Simulation summary

At the r²SCAN on HSE06 geometries level, Hf on the Al site complexed with Ca on the Al site in aluminum nitride (charge -1, spin 1/2, about C1 symmetry, nucleus: Al with 4 N at 1.84 to 1.93 Å, 3.07 Å from the atom with the most spin) (remark: the isotropic part lacks core polarization) shows a ²⁷Al Fermi contact coupling A_iso of -3.14 MHz and a ²⁷Al anisotropic hyperfine constant b (A∥ = a + 2b) of 6.39 MHz.

At the DD-PBE0 on HSE06 geometries level, an oxygen–aluminum divacancy in θ-alumina (charge -2, spin 1/2, on the Al site with 4 O at a mean 1.77 Å and the O site with 3 Al at a mean 1.83 Å, about Cs symmetry, nucleus: Al with 6 O at 1.81 to 2.08 Å, part of the defect, 7.56 Å from the atom with the most spin) (remark: the isotropic part lacks core polarization) shows a ²⁷Al Fermi contact coupling A_iso of 0.28 MHz and a ²⁷Al anisotropic hyperfine constant b (A∥ = a + 2b) of 0.05 MHz.